Simulation summary

| Formula | Space group | Case | Functional | Remark | Result |
|---|---|---|---|---|---|
| ordered Hf0.5Zr0.5O2 | Pc, #7 | aluminum-for-zirconium substitution next to an yttrium-for-hafnium substitution, polar orthorhombic phase, alternating Hf/Zr (001) layers, charge state -2 | DFT (r2SCAN) | - | Bader charge of one O atom 3.0 Å from the defect center (higher value of the 2 types at that distance) -1.34 e; partial charge q from Bader analysis of one O atom 3.1 Å away from the defect center, the lower in signed value of 2 types there -1.36 e; Bader charge of one O atom 3.1 Å from the defect center (higher value of the 2 types at that distance) -1.28 e; O Bader charge (one atom, 3.4 Å from the defect center) -1.42 e; Hf Bader charge (one atom, 3.6 Å from the defect center) 2.63 e; O Bader charge (one atom, 3.8 Å from the defect center) -1.39 e |
| amorphous phase of In-Ga-Zn-O with 2:1:3 cation stoichiometry | - | O atom (neighbours Zn at 1.85 Å (which has 3 O), Zn at 1.93 Å (4 O), In at 2.07 Å (5 O); 3.37 Å from the defect) at an O vacancy (charge +2; the missing O was bonded to 1 Ga and 3 Zn; nearest metals Zn at 2.3 Å, Zn at 2.4 Å, Zn at 2.6 Å, Ga at 3.0 Å and Zn at 3.4 Å) | HSE06 on r2SCAN geometries | such values missed their lab check; a learned potential made the glass | oxygen-17 quadrupolar coupling C_Q 4.70 MHz; ηQ 0.36 |
| zinc-blende AlAs | F-43m | O on As's site next to interstitial H, charge +2, Cs symmetry, local vibrational mode: the 6th highest of 7, in a phonon gap | DFT (r2SCAN) | - | fraction of the mode's kinetic energy localized on the defect's O atom 0.43; normalised kinetic energy distribution (KED) weight of the As atom contributing more to the mode out of 2 nearby 0.12; mode kinetic energy fraction on the smaller contributor of 2 nearby As atoms 0.11; kinetic energy distribution (KED) fraction for the more strongly contributing of 2 Al atoms located 1.93 Å from the defect O 0.08; proportion of the vibrational mode's kinetic energy carried by an Al neighbour 1.93 Å away from the O of the defect (lesser share of 2 such neighbours) 0.07; angular deviation from ⟨111⟩ of the motion of the oxygen atom in the defect 22 deg |
| AlH2(CH3) adsorbed on Al/Cu-terminated η2-CuAl(001) (axes b < c < a) | - | - | detailed balance with unit sticking on rev-vdW-DF2 | this method missed its lab check on binding energies | log10 of the desorption rate constant in s⁻¹ at 200 °C -5.3; log10 of the desorption rate constant in s⁻¹ at 300 °C -1.4; log10 of the desorption rate constant in s⁻¹ at 400 °C 1.4 |
| β-Si3N4(0001) surface with 6.0 Si-H and 6.0 NH groups per nm² | - | etch step (*N)2(*NH)SiH + HF(g) + HF(g) → (*N)2(*NH)SiF + HF(g) + H2(g) (HF replacing H, with a second HF as the proton's relay), 1.50 nm² surface cell | transition-state theory on HSE06-D3(BJ)//r2SCAN+rVV10 with a ωB97M-V cluster correction | r2SCAN+rVV10 missed its lab check on barriers | log10 of the rate constant in s⁻¹ for reaction from the adsorbed state at 25 °C -16.5; log10 of the rate constant in s⁻¹ for reaction from the adsorbed state at 250 °C -4.3; log10 of the rate constant in s⁻¹ for reaction from the adsorbed state at 600 °C 2.2 |
| diamond (carbon) | - | technetium substitutional, charge state +1, S = 1, approximately Td symmetry | hybrid DFT (HSE06) | - | net unpaired spin on all carbon atoms combined 0.42 electrons; net unpaired spin on all technetium atoms combined 1.58 electrons |
| HfO2 (orthorhombic, Pca21, polar) with 3.12% of the anions replaced by Se | - | supercell of Hf32O62Se2, σij = 0 for all components | DFT (r2SCAN) | not checked against measurements | a-axis lattice constant 5.285 Å; lattice parameter b 5.079 Å; c-axis lattice parameter 5.085 Å |
| β-Ga2O3 | C2/m | Mg on Ga's site next to S on O's site, charge 0, spin 1/2, on the O site with 3 Ga at a mean 1.91 Å and the Ga site with 6 O at a mean 2.00 Å, about C1 symmetry, nucleus: Ga with 5 O at 1.93 to 2.08 Å and 1 S at 2.33 Å, 2.33 Å from the atom with the most spin | DD-PBE0 on HSE06 geometries | this charge is never the stable one | e²qQ/h for ⁶⁹Ga -5.62 MHz; Voronoi spin population of the atom -0.002 electrons |
| reaction SiH3N(CH3)2* → N(CH3)2* + SiH3* on Si-terminated MnP-type RhSi(011) (axes b < a < c) precovered with 3.8 N(CH3)2 per nm² | - | surface cell area 1.58 nm² | harmonic transition-state theory on RPBE//rev-vdW-DF2 | an adsorbed state may be short-lived; it may split as it lands; the layer rearranges into a higher form than its reference, and a lower one may exist; only an estimate, as no saddle converged; may be too fast, as any rise to the separated fragments isn't counted; the reactant is unbound in this method, so this means little | log10(k1/s⁻¹), forward step, T = 200 °C -3.8; log10(k1/s⁻¹), forward step, T = 300 °C -1.3; log10(k1/s⁻¹), forward step, T = 400 °C 0.5 |
| CH2-bridged OSG (SiCOH) with CH2 at 25% of the bridging sites (modeled as Si32C16O48H32) | - | reaction Si-C + HBr → Si-Br + H-C of one molecule with one Si-C bond, 1.87 Å bond selected for a low-energy activated complex, first shell of 2 O and 2 C for the attacked Si, 2 H and 2 Si for the leaving C, Si–C–neighbor angles 108°, 108°, 120° | transition-state theory on r2SCAN+rVV10 | not checked against measurements; the glass is a bond-switching model; rough, as the saddle's unstable mode wasn't resolved; no tunnelling or back reaction | pre-exponential factor including the ZPE term at 25 °C (log10 of the value in s⁻¹) 11.6; log₁₀ k (k in s⁻¹, from the reactant complex, 400 °C) 3.9; log10 of the reaction rate per bond in s⁻¹ at 400 °C, in equilibrium with the gas at 1 bar -2.7; pre-exponential factor including the ZPE term at 400 °C (log10 of the value in s⁻¹) 12.4; log₁₀ k (k in s⁻¹, from the reactant complex, 900 °C) 7.8; log10 of the reaction rate per bond in s⁻¹ at 900 °C, in equilibrium with the gas at 1 bar 0.9 |
| reaction Ru(Me-amd)2(CO)2(g) + 1/2 O2(g) → Ru(s) + 2 CH3NC(CH3)NCH2(g) + 2 CO(g) + H2O(g) | - | Me-amd: N,N'-dimethylacetamidinate | RPBE//rev-vdW-DF2 | this method missed its lab check, putting depositions too far uphill | electronic contribution to the reaction energy 1.40 eV; Gibbs free energy change at 200 °C for gaseous reactants and products each at 1 bar -1.43 eV; Gibbs free energy change at 300 °C for gaseous reactants and products each at 1 bar -1.96 eV; Gibbs free energy change at 400 °C for gaseous reactants and products each at 1 bar -2.49 eV |
| amorphous phase of In-Ga-Zn-O with 3:2:1 cation stoichiometry | - | O atom (neighbours In at 2.06 Å (which has 5 O), In at 2.07 Å (5 O), In at 2.08 Å (6 O); 2.41 Å from the defect) at an O vacancy (charge +2; the missing O was bonded to 4 In; nearest metals In at 2.4 Å, In at 2.4 Å, In at 2.6 Å, In at 2.7 Å and Ga at 3.3 Å) | HSE06 ΔSCF on r2SCAN geometries | not checked against measurements; a learned potential made the glass; includes a lasting rearrangement of the glass; without the cell's charged background, about 0.2 eV higher per unit of positive charge | O 1s core-level shift (CLS) from the mean O binding energy in the pristine film -0.26 eV |